dried a-SiO2 slab with a free OH coverage of 1.4 nm⁻² and strained Si exposed at the surface, surface O atom (bonded to Si, and to Mg of the adsorbate; 0.8 Å below the adsorbate-free surface's top heavy atom) beside reacted MgCp2 (split into C5H5Mg (on O) and C5H5 (on Si)), adsorbed at an areal density of 0.69/nm² by PBEsol ΔSCF on r2SCAN+rVV10 geometries (remark: its lab check passed, but had no case like this; one small patch, and a learned potential made the glass; the surface is metastable, as it has a lower form; other products may be lower) → core-level O 1s binding energy (from the vacuum level of the adsorbate-free surface, calibrated to one measured line) 536.29 eV, core-level O 1s binding-energy shift (relative to the substrate's own line) -1.89 eV